First-principles data

MnNi2 (space group C2/m) | GGA-PBEsol (remark: not the ground state; without LO-TO splitting) | highest Γ-point phonon frequency: 291 1/cm